Simulation summary

Task: estimate the HSE06 + Boltzmann transport with a constant relaxation time result for full-Heusler Au2ScAl (r2SCAN structure) (remark: the same calculation in r2SCAN missed its lab check on Hall coefficients for a constant mean free path).
Answer: ordinary weak-field Hall coefficient at 295 K (negative if electron-like) 0.188 ×10⁻¹⁰ m³/C

Task: estimate the r²SCAN + Boltzmann transport with a constant mean free path result for ZrP2 (Pnma) (r2SCAN structure, axes b < a < c) (remark: this method missed its lab check; the mean Hall coefficient's sign depends on the scattering that is assumed; the bands' parts of the mean Hall coefficient nearly cancel, so unequal scattering could change even its sign; so anisotropic that a polycrystal's value can lie far from the mean).
Answer: ordinary weak-field Hall coefficient at 295 K (negative if electron-like) (field along a) 22.1 ×10⁻¹⁰ m³/C, ordinary weak-field Hall coefficient at 295 K (negative if electron-like) (field along b) -42.4 ×10⁻¹⁰ m³/C, ordinary weak-field Hall coefficient at 295 K (negative if electron-like) (field along c) -1.29 ×10⁻¹⁰ m³/C and ordinary weak-field Hall coefficient at 295 K (negative if electron-like) (averaged over directions) -7.21 ×10⁻¹⁰ m³/C

Task: estimate the HSE06 + Boltzmann transport with a constant relaxation time result for hexagonal close-packed osmium (r2SCAN structure) (remark: the same calculation in r2SCAN missed its lab check on Hall coefficients for a constant mean free path; the mean Hall coefficient's sign depends on the scattering that is assumed).
Answer: ordinary weak-field Hall coefficient at 295 K (negative if electron-like) (field along a) 0.189 ×10⁻¹⁰ m³/C, ordinary weak-field Hall coefficient at 295 K (negative if electron-like) (field along c) -0.316 ×10⁻¹⁰ m³/C and ordinary weak-field Hall coefficient at 295 K (negative if electron-like) (averaged over directions) 0.021 ×10⁻¹⁰ m³/C

Task: estimate the r²SCAN + SOC + Boltzmann transport with a constant relaxation time result for Sr3Sn5 intermetallic (No. 63) (r2SCAN structure, axes b < a < c) (remark: the same calculation in r2SCAN missed its lab check on Hall coefficients for a constant mean free path).
Answer: ordinary weak-field Hall coefficient at 295 K (negative if electron-like) (field along a) 2.29 ×10⁻¹⁰ m³/C, ordinary weak-field Hall coefficient at 295 K (negative if electron-like) (field along b) 4.65 ×10⁻¹⁰ m³/C, ordinary weak-field Hall coefficient at 295 K (negative if electron-like) (field along c) -2.10 ×10⁻¹⁰ m³/C and ordinary weak-field Hall coefficient at 295 K (negative if electron-like) (averaged over directions) 1.61 ×10⁻¹⁰ m³/C